Calculated properties

1. cubic Cs2SiF6 (space group No. 225): DFT (LDA) ΔH_f -3.6 eV/atom; vs expt.: formation enthalpy -2801 kJ/mol (298 K)
2. trigonal SiP2O6F2 (space group No. 147): SevenNet-0+D3(BJ) (machine-learned potential) elastic stiffness coefficient c44 19.08 GPa, Poisson's ratio (Voigt–Reuss–Hill average) 0.073
3. CrSnS2 (space group R-3m), spins parallel: PBEsol+SOC D(E) averaged from about 0.4 eV below to about 0.4 eV above E_F 0.496 states/eV per atom, maximum local spin moment 2.717 Bohr magnetons, largest magnitude of the atomic orbital moment μ_L 0.023 Bohr magnetons
4. ScSb3Se4Te2, 2D form, uniaxial strain ε_yy = +3%, y in-plane and ⊥ shortest lattice vector: DFT (LDA) (remark: doubtful) electron affinity 5.0 eV